Calculated properties

We ran r2SCAN on a (110) slab of In₂PBi (space group I-42d) (6.7 Å film) and found that its calculated E_gap is 0.4 eV.
We ran PBEsol on a (10-10) slab of Ti₆N₂O (space group P-31m) (4.5 Å film) and found that its surface energy γ is 2.8 J/m2.
When a (10-10) slab of CuZr₆Te₂ (space group P-62m) (19.7 Å film) is calculated with HSE06, the calculated E_gap is 0.0 eV.
When MoTi₄Zr₂N₇ (space group C2/m) is calculated with MS0 (remark: doubtful: it includes the strain energy of another functional's geometry), the formation energy per atom is -1.5 eV atom⁻¹.